Computed values

DD-RSH-CAM gives Pd on In's site in bixbyite In2O3 in Ia-3 (on the 8a site with 6 O neighbours at a mean 2.18 Å) an emission linewidth at room temperature for hole capture by the 0 charge state of 0.70 eV.
r2SCAN+rVV10 gives Al0.67Sc0.33N, layered hexagonal, buckling suppressed by constraint, La dopant on 8.33% of cation sites (epitaxially strained to the (0001) plane of the wurtzite phase at +1% biaxial strain, single Al28Sc16La4N48 SQS) a crystal volume per cation-sublattice site of 22.71 Å³, a ratio of the c to the a lattice parameter of 1.379 and an in-plane film stress, averaged over the two in-plane directions (tensile > 0) of -17.4 GPa.
ωB97M-V//r2SCAN+rVV10 gives the etch step (*Si)Si(OH)3 + H2O(g) → *SiH + Si(OH)4(g) (H2O breaking the last Si-Si back bond; once the site has reacted with 2 H2O) on dimer-reconstructed Si(100)-(2×1) surface with each dimer atom capped by one H (lateral cell area of 1.18 nm²) (remark: not checked against measurements) a ΔE_ads before reaction (negative if bound) of -0.43 eV, a reaction energy at infinite separation of both reactants and products of -1.09 eV, an energy change from the separated reactants to the products as adsorbed, desorption not included of -1.51 eV and a ΔE_des of the gaseous product of 0.41 eV.
optB88-vdW//rev-vdW-DF2 gives an adlayer of RhCp on Rh(111) (simulation cell of 1.57 nm² in the surface plane) (remark: not checked against measurements; lies above a mixture of thinner and denser layers in rev-vdW-DF2) a mean energy of formation per adsorbate from Rh(s), CH4(g) and H2(g) at 1.3 per nm² of 5.03 eV and a mean energy of formation per adsorbate from Rh(s), CH4(g) and H2(g) at 5.1 per nm² of 5.67 eV.
B2GP-PLYP-D3(BJ)//ωB97X-D3(BJ) predicts that the gas-phase ion-pair formation e⁻ + SiCl2(NCMe) → SiCl2⁻ + MeCN⁺ + e⁻ (NCMe: acetonitrile) (remark: not checked against measurements) has a thermochemical threshold Eth(0 K) of 11.35 eV.
scalar-relativistic r2SCAN gives the Sr–Rh pair (neutral atoms, isolated) (lowest electronic state found, positive when Rh carries the partial positive charge) an electric dipole moment at an internuclear distance of 2.2 Å of -3.72 D.
CCSD(T)//ωB97X-D3(BJ) gives gaseous CCl2Br2 (name: dibromodichloromethane) (remark: not checked against measurements) an EA_vert of 0.31 eV and an AEA of 1.42 eV.
r²SCAN gives wurtzite GaN with La on 33.3% of the cation sites ((0001) film at -3% biaxial strain, one quasi-random Ga32La16N48 cell, single domain) (remark: not checked against measurements) a piezoelectric modulus e31 of -0.98 C m⁻², a piezoelectric modulus e15 of -0.76 C m⁻² and a piezoelectric stress constant e31,f of a clamped thin film of -0.80 C m⁻².
r2SCAN+rVV10 predicts that the reaction [C2H5S2]* + MoO2Cl2 → Cl* + [C2H5S2]MoO2Cl at a full inhibitor layer of 1,2-ethanedithiol (bound by ethanedithiol + OH* → C2H5S2* + H2O; 2.7 per nm²) on amorphous Al2O3 with 7.2 OH/nm² (lateral cell area: 1.11 nm²) (remark: not checked against measurements; in the adsorbed product the ligand only bridges to the surface; one patch of a glass that a learned potential made; the slab has a lower form) has a reaction energy to the adsorbed products, relative to the separated reactants of -1.39 eV.
ωB97M-V/SMD//B3LYP-D4 with 12 explicit outer waters and a learned potential's vibrations gives the aqueous conversion of [Co(C4H5O6)(H2O)4]⁺ (octahedral, quartet, ligand bound by 1 alcohol OH and 1 carboxyl O, protonated at alcohol O, carboxyl O and coordinated alcohol O) to [Co(C4H5O6)(H2O)5]⁺ (octahedral, quartet, ligand bound by 1 carboxyl O, protonated at alcohol O ×2 and carboxyl O) (balanced by liquid water; ligand, in any protonation state: L-tartrate) (remark: not checked against measurements; unsure by about 10 kJ/mol) a standard ΔG at 25 °C of 18.0 kJ/mol.
RPBE predicts that Cu migration by the vacancy mechanism in hcp Ru in P63/mmc (path: the lowest for long-range travel, on Ru's site, paired with a vacancy of Ru) (remark: the same calculation in PBEsol missed its lab check) has a ΔVm (> 0 if the migration barrier rises under compression) of 1.8 Å³, a rate of change of the diffusion barrier with equibiaxial tensile strain in the (001) plane of -49 meV/%, a (∂Em/∂ε)_min over orientations, uniaxial stress along [100], tension positive of -43 meV/% and a maximum strain derivative of the migration barrier over orientations, uniaxial stress along [100] (tensile strain positive) of 30 meV/%.
harmonic transition-state theory on RPBE//rev-vdW-DF2 predicts that H transfer from adsorbed Cp to the Al/Rh-terminated RhAl(110) surface to form cyclo[CCHCHCHCH]* and H* has a log₁₀ of the forward rate constant kf (s⁻¹) at 200 °C of 4.2, a log₁₀ of the forward rate constant kf (s⁻¹) at 300 °C of 5.7, a log₁₀ of the forward rate constant kf (s⁻¹) at 400 °C of 6.9 and a log₁₀(k_−1/s⁻¹), reverse step, per site with θ = 1 for each reacting adsorbate, T = 300 °C of 9.5.